With r2SCAN+rVV10, we obtain for Ru(0001) + 7.9 F/nm² (adsorbed on the bare surface) (0.76 nm² cell) a number of back bonds broken in the simulation cell of 0.0.